N interstitial migration in zinc-blende gallium phosphide in F-43m (path: the lowest for long-range travel, charge -1) was studied in r2SCAN (remark: a rival form or path lies close; not checked against measurements), where its activation energy for migration under hydrostatic strain, volume change -1.5% equals 1.917 eV, its activation energy for migration under hydrostatic strain, volume change +1.5% equals 1.907 eV, its migration energy at -2% biaxial strain in the (001) plane for the most favorable orientation equals 2.115 eV, its migration energy at +2% biaxial strain in the (001) plane for the most favorable orientation equals 1.966 eV, its lowest migration barrier over all orientations with uniaxial stress along [110] giving -1% strain equals 1.932 eV and its lowest migration barrier over all orientations with uniaxial stress along [110] giving +1% strain equals 1.921 eV.

the gas-phase reaction GaMe3(SMe2) → GaMe3 + Me2S was studied in PBE0-D3(BJ), where its initial-state Ga-S bond length for the ligand that is lost equals 2.568 Å, its total WMBO to the leaving ligand equals 0.43, its compliance-based force constant of the bond that breaks equals 41 N/m, its Bader charge of the leaving ligand in the reactant equals 0.11 e and its ΔE_elec for dissociation into unrelaxed fragments equals 76 kJ/mol.

A free-standing 0.59 nm thick (001) film of NbAs in I41md (4 atomic layers, unlike faces with the top one Nb-terminated, with 8.3 N atoms/nm² adsorbed in an ordered layer on the top face, 300 K, current along the more conductive in-plane <100> axis) was studied in PBEsol on rescaled r2SCAN geometries (remark: not checked against measurements), where its Sharvin conductance per unit width equals 6.00 G₀/nm, its conductance per unit cross-section in the ballistic limit equals 0.796 ×10¹⁵ S/m², its per-area ballistic conductance ratio (G/A)/(G/A)_bulk equals 14.7, its bulk-normalized conductivity (CRTA, same τ as bulk) equals 10.7 and its ballistic conductance relative to the clean film along the same crystal direction equals 1.27.

Within DD-PBE0 on HSE06 geometries, V_Ga in beta-gallium(III) oxide (charge -2, spin 1/2, on the Ga site with 4 O at a mean 1.84 Å, about Cs symmetry, nucleus: Ga with 4 O at 1.83 to 1.87 Å, 4.29 Å from the atom with the most spin) (remark: the state is in doubt; the isotropic part lacks core polarization) is found to have an isotropic hf interaction constant a of ⁶⁹Ga of -3.93 MHz and a ⁶⁹Ga anisotropic hyperfine parameter b (A∥ = a + 2b) of 0.37 MHz.

Within HSE06, interstitial H in amorphous In-Ga-Zn oxide (In:Ga:Zn = 1:4:1) (mean over 7 sites with 2 Ga around the hydroxyl's O, Fermi level at the conduction band minimum, against ½H2) (remark: a learned potential made the glass; not checked against measurements) is found to have a ΔEf (charge +1) of -0.21 eV.

Within PBEsol + Landauer transport, the (33-65)[1-100] symmetric tilt grain boundary in hcp Ru (remark: the same calculation in r2SCAN missed its lab check) is found to have an AR of 0.549 fΩ m², an electron reflection coefficient R (mean) of 47.4 % and a Landauer conductance per unit area of 0.8635 ×10¹⁵ S/m².

Within LAK + a wind-force scattering model, the jump of one solute Ir atom into a neighboring W vacancy in W in Im-3m (2.74 Å jump with fractional vector 0.5, 0.5, 0.5) (remark: the same calculation in r2SCAN missed its lab check; its sign is often wrong in transition metals) is found to have a wind effective charge–resistivity product K for current along the hop direction (negative if the atom is pushed with the electrons) of -613 uOhm cm.

A free-standing 0.37 nm thick (101) film of Mo2N in I41/amd (6 atomic layers, both faces Mo-terminated and cut 0.94 Å above the next Mo/N layer, 300 K, current along [1-1-1]) was studied in RPBE on rescaled r2SCAN geometries (remark: not checked against measurements), where its Sharvin conductance per unit width equals 4.62 G₀/nm, its conductance per unit cross-section in the ballistic limit equals 0.949 ×10¹⁵ S/m², its per-area ballistic conductance ratio (G/A)/(G/A)_bulk equals 1.06, its bulk-normalized conductivity (CRTA, same τ as bulk) equals 0.934 and its percentage of ballistic conductance carried by majority-spin electrons equals 51 %.

hydrogen outdiffusion at the silicon-terminated (111) surface of C54 TiSi2 (axes a < b < c, the most weakly bound atom of an adsorbed layer of 10.3 H atoms/nm² (7 per cell), with the others left on the surface, from its most stable site up to 2.15 Å deep to that on the surface, no tunneling) was studied in r2SCAN+rVV10 + harmonic transition-state theory on rescaled rev-vdW-DF2 geometries and vibrations (remark: not checked against measurements; the clean surface is partly reconstructed; the shallow and deep sites lie at nearly one depth; the layer reconstructs the surface, and other reconstructions may be lower), where its decadic logarithm of the 200 °C rate coefficient in s⁻¹ equals 8.2, its decadic logarithm of the 300 °C rate coefficient in s⁻¹ equals 9.1 and its decadic logarithm of the 400 °C rate coefficient in s⁻¹ equals 9.7.

V_O–Li_Zn in wurtzite zinc oxide (charge -1, atom: O with 1 Li at 1.90 Å and 3 Zn at 1.93 to 1.94 Å, 1.9 Å from the defect) was studied in r2SCAN (remark: the vacancy's electrons may be shared out unevenly), where its O Bader charge q (ground state) equals -1.31 e and its Bader charge difference Δq of O (defective minus pristine crystal) equals -0.04 e.

the Si(NH2)-NH + H3PO4 reaction (aq, Si–N cleavage, corner site of the Si4(NH)6 cage model of silicon nitride, other corners bearing H) (microsolvated by 3 additional H2O, c(etchant) = 1 mol/L, direct path without an adduct) was studied in B3LYP-D4/C-PCM (remark: this method missed its lab check; ωB97M-V's Si-N barriers are far below those from measured etch rates), where its Gibbs energy change at 25 °C on going from the structure at the foot of the ωB97M-V barrier to the one at its top equals 25.2 kJ/mol.

An O atom (neighbours Ga at 1.86 Å (which has 4 O), Ga at 1.88 Å (4 O), In at 2.43 Å (6 O)) in a-In-Ga-O (cation ratio In:Ga = 3:1) (sample 2, generated by quenching, no defect introduced, smeared by 1 eV, energy axis anchored to the peak position measured for ZnO) was studied in r2SCAN with half a core hole (remark: not checked against measurements; a learned potential made the glass), where its O K-edge absorption cross section at the 1st of 2 peaks equals 1.23 Mb and its O K-edge XAS peak cross-section (peak 2 of 2) equals 0.82 Mb.

the aqueous reaction H2O + H8O12Si4 (SMILES O[Si]1(O)O[Si](O)(O)O[Si](O)(O)O[Si](O)(O)O1) → Si(OH)3(OSi(OH)2(OSi(OH)2(OSi(OH)3))) (undissociated molecules at 1 mol/L in pure water, no explicit solvent) was studied in ωB97M-V/SMD//B3LYP-D4 (remark: checked against only a few measurements), where its ΔG_rxn at 25 °C equals 18.2 kJ/mol and its ΔrE (electronic) equals -14.0 kJ/mol.

Within transition-state theory on ωB97M(2)//PBE0-D3(BJ), the gas-phase reaction AlMe2(NEt2) → AlMe2(NHEt) + C2H4 (remark: not checked against measurements) is found to have a log10[k∞(200 °C)/s⁻¹] of -19.1, a log10[k∞(300 °C)/s⁻¹] of -13.4 and a log10[k∞(400 °C)/s⁻¹] of -9.3.

A Ga atom (bonded to 5 O at 1.86 to 2.00 Å; 5.9 Å into the amorphous InGaZn4O7 from the interface) in a stack of amorphous InGaZn4O7 capped with amorphous HfO2 was studied in r2SCAN ΔSCF on HSE06 geometries (remark: atoms' shifts narrowly missed their lab check; one small model of the interface), where its Ga 2p chemical shift from the average binding energy in the bulk-like region of the amorphous InGaZn4O7 equals 0.00 eV.

Si(CH3)(N(C(CH3)(NCH(CH3)2))(CH(CH3)2)) adsorbed on Co(0001) was studied in r2SCAN+rVV10//rev-vdW-DF2 (remark: the same calculation in rev-vdW-DF2 missed its lab check), where its energy of formation from CH4(g), SiH4(g), NH3(g) and H2(g) equals 5.54 eV.